Hf1 O8 Sn3 (space group P4̄2m, #111); SCAN; computed band gap 2.44 eV
Al1 Ga1 (space group P3̄m1, #164), (0001)-plane biaxial strain: +3.6%; DFT-LDA; computed band gap 0.00 eV